DFT results

With rev-vdW-DF2, we obtain for monolayer CdCl₂ on monolayer SnSe₂ (parallel, AbC AbC stacking) (site letters run upward, cations lowercase and anions uppercase, layers constrained to equal in-plane lattice constants) (remark: not checked against measurements) a calculated VBM–CBM gap of 0.71 eV. Calculations on Si-site Tc in zinc blende Si₀.₅Ge₀.₅ (an ordered alloy, charge 0, spin 1/2, about D2d symmetry, nucleus: Si with 4 Ge at 2.40 Å, 7.84 Å from the atom with the most spin, mean of 4 alike) with DD-PBE0 on HSE06 geometries yield a Voronoi atomic spin population ρ of 0.002 electrons.